Simulation summary

r2SCAN+rVV10 predicts that Ba2SnSbSe5 in Cmc21 has a states at the Fermi level of 0.17 per eV per atom.
r2SCAN+rVV10 predicts that Ba4AuTe3 in Pmmm has a states at the Fermi level of 0.46 per eV per atom.
r2SCAN meta-GGA predicts that Pd5Cu3 in Cmmm has a states at the Fermi level of 0.88 per eV per atom.
r2SCAN meta-GGA gives Mg3Ag7In2 in I4/mmm a states at the Fermi level of 0.25 per eV per atom.
r2SCAN meta-GGA gives ZrCo8Zn3 in P3m1 a states at the Fermi level of 0.83 per eV per atom.
r2SCAN meta-GGA gives Ag4InBi in F-43m a states at the Fermi level of 0.29 per eV per atom.
r2SCAN meta-GGA gives MgZr3Co8 in R3m a states at the Fermi level of 1.00 per eV per atom.
r2SCAN meta-GGA predicts that Zr4PdPt3 in Pm has a states at the Fermi level of 0.65 per eV per atom.
r2SCAN meta-GGA gives NpBPO in Pmc21 a states at the Fermi level of 0.12 per eV per atom.
r2SCAN meta-GGA gives CuNi2Te4 in Fd-3m a states at the Fermi level of 0.51 per eV per atom.
r2SCAN meta-GGA predicts that Sr2AgSn3 in Pmm2 has a states at the Fermi level of 0.34 per eV per atom.
r2SCAN meta-GGA gives HoGa3 in R-3m a states at the Fermi level of 0.33 per eV per atom.
r2SCAN meta-GGA predicts that Sr2RhZn3 in Pmm2 has a states at the Fermi level of 0.44 per eV per atom.
r2SCAN+rVV10 predicts that Sr4AuN2 in Cmcm has a states at the Fermi level of 0.35 per eV per atom.
r2SCAN meta-GGA gives Y5PdGa2 in Pbam a states at the Fermi level of 0.63 per eV per atom.
r2SCAN meta-GGA predicts that ZrTi2Rh4As4 in Pm has a states at the Fermi level of 0.70 per eV per atom.
r2SCAN meta-GGA predicts that Y3Zn9Sn2 in Immm has a states at the Fermi level of 0.36 per eV per atom.
r2SCAN meta-GGA predicts that CeAm4N5 in R-3m has a states at the Fermi level of 0.92 per eV per atom.
r2SCAN meta-GGA predicts that Y3Cu in P4/mmm has a states at the Fermi level of 0.92 per eV per atom.
r2SCAN meta-GGA gives PaPdPN in P4/nmm a states at the Fermi level of 0.96 per eV per atom.
r2SCAN+rVV10 gives Ca4La2Bi3O2 in I4/mmm a states at the Fermi level of 0.28 per eV per atom.
r2SCAN meta-GGA gives YScInAl in F-43m a states at the Fermi level of 0.45 per eV per atom.
r2SCAN meta-GGA gives VSiAs in P4/nmm a states at the Fermi level of 0.16 per eV per atom.
r2SCAN meta-GGA predicts that Nb4SiC2 in Cmcm has a states at the Fermi level of 0.36 per eV per atom.
r2SCAN meta-GGA predicts that Mg3Ga2 in Immm has a states at the Fermi level of 0.29 per eV per atom.
r2SCAN meta-GGA gives WPdPt2 in P4/mmm a states at the Fermi level of 0.79 per eV per atom.
r2SCAN+rVV10 gives CoPtS4 in P2/m a states at the Fermi level of 0.24 per eV per atom.
r2SCAN meta-GGA gives MgRh2Sb in P4/mmm a states at the Fermi level of 0.30 per eV per atom.
r2SCAN meta-GGA predicts that BaZnSn in P-6m2 has a states at the Fermi level of 0.29 per eV per atom.
r2SCAN meta-GGA predicts that Ti3Cu4In2 in P-3m1 has a states at the Fermi level of 0.37 per eV per atom.
r2SCAN+rVV10 gives Sn3Sb in P4/mmm a states at the Fermi level of 0.55 per eV per atom.
r2SCAN meta-GGA predicts that Ca2Rh in C2/m has a states at the Fermi level of 0.48 per eV per atom.